Simulation summary

Crystal  Space group  Case  Method  Remark  Result
Ba2ZrTiO6  P4/mmm  2 + 2 superlattice  DFT-PBEsol  doubtful  hole mass (harmonic mean over directions) 1.748 m_e
PtAg2Au2  P2/c  2 + 2 superlattice  DFT-PBEsol  -  mean distance from Au to its 12 nearest neighbours 2.853 Å; mean distance from Ag to its 12 nearest neighbours 2.848 Å
TaVC2  Imm2  -  revPBE  -  density of states within about 0.4 eV of the Fermi level 0.812 states/eV per atom
ZnGeAsP  P-4  2 + 2 superlattice  CHGNet 0.3.0 (machine-learned potential)  -  volume 22.1 Å³ per atom